Relaxed structures from a DFT study of the reaction CH* → C* + H* on Ir(111) precovered with 9.7 O per nm²

They can include metastable forms and reference structures, such as a clean host or a free molecule. Learned potentials proposed many of the starting structures, and made any amorphous part.

A slab (Ir96O10), relaxed in rev-vdW-DF2 with the first 64 atoms held:
106
Lattice="10.9144 0 0 -5.4572 9.4522 0 0 0 27.5" pbc="T T F"
Ir 1.364 0.788 6
Ir 4.093 0.788 6
Ir 6.822 0.788 6
Ir 9.55 0.788 6
Ir 0 3.151 6
Ir 2.729 3.151 6
Ir 5.457 3.151 6
Ir 8.186 3.151 6
Ir -1.364 5.514 6
Ir 1.364 5.514 6
Ir 4.093 5.514 6
Ir 6.822 5.514 6
Ir -2.729 7.877 6
Ir 0 7.877 6
Ir 2.729 7.877 6
Ir 5.457 7.877 6
Ir 0 0 8.228
Ir 2.729 0 8.228
Ir 5.457 0 8.228
Ir 8.186 0 8.228
Ir -1.364 2.363 8.228
Ir 1.364 2.363 8.228
Ir 4.093 2.363 8.228
Ir 6.822 2.363 8.228
Ir -2.729 4.726 8.228
Ir 0 4.726 8.228
Ir 2.729 4.726 8.228
Ir 5.457 4.726 8.228
Ir -4.093 7.089 8.228
Ir -1.364 7.089 8.228
Ir 1.364 7.089 8.228
Ir 4.093 7.089 8.228
Ir 0 1.575 10.456
Ir 2.729 1.575 10.456
Ir 5.457 1.575 10.456
Ir 8.186 1.575 10.456
Ir -1.364 3.938 10.456
Ir 1.364 3.938 10.456
Ir 4.093 3.938 10.456
Ir 6.822 3.938 10.456
Ir -2.729 6.301 10.456
Ir 0 6.301 10.456
Ir 2.729 6.301 10.456
Ir 5.457 6.301 10.456
Ir -4.093 8.665 10.456
Ir -1.364 8.665 10.456
Ir 1.364 8.665 10.456
Ir 4.093 8.665 10.456
Ir 1.364 0.788 12.684
Ir 4.093 0.788 12.684
Ir 6.822 0.788 12.684
Ir 9.55 0.788 12.684
Ir 0 3.151 12.684
Ir 2.729 3.151 12.684
Ir 5.457 3.151 12.684
Ir 8.186 3.151 12.684
Ir -1.364 5.514 12.684
Ir 1.364 5.514 12.684
Ir 4.093 5.514 12.684
Ir 6.822 5.514 12.684
Ir -2.729 7.877 12.684
Ir 0 7.877 12.684
Ir 2.729 7.877 12.684
Ir 5.457 7.877 12.684
Ir 0.001 4.726 14.847
Ir 1.365 2.346 14.903
Ir 9.555 2.345 14.907
Ir 4.094 2.364 14.929
Ir 6.83 2.366 14.929
Ir 2.743 4.735 14.902
Ir 5.458 4.746 14.886
Ir 8.177 4.736 14.901
Ir -1.377 7.093 14.903
Ir 1.383 7.094 14.908
Ir 4.109 7.099 14.928
Ir 6.809 7.097 14.927
Ir -2.745 9.443 14.886
Ir 0.003 9.444 14.927
Ir 2.741 9.445 14.889
Ir 5.457 9.434 14.928
Ir 2.694 1.649 17.149
Ir 5.463 1.57 17.139
Ir 8.24 1.651 17.149
Ir 4.011 3.935 17.148
Ir -1.311 3.968 17.051
Ir 1.319 3.965 17.053
Ir 0.001 6.242 17.051
Ir 1.327 8.581 17.149
Ir 0.008 1.686 17.176
Ir 6.912 3.939 17.151
Ir -2.635 6.247 17.174
Ir 2.638 6.239 17.176
Ir -1.318 8.59 17.152
Ir 5.459 6.276 17.273
Ir -4.07 8.677 17.272
Ir 4.082 8.672 17.273
O 4.08 0.774 18.375
O 6.849 0.773 18.37
O 5.464 3.17 18.369
O 1.367 0.926 18.472
O 9.562 0.923 18.472
O 3.976 5.444 18.474
O 6.947 5.447 18.473
O -2.607 7.803 18.471
O 2.618 7.8 18.471
O 5.464 7.874 18.521
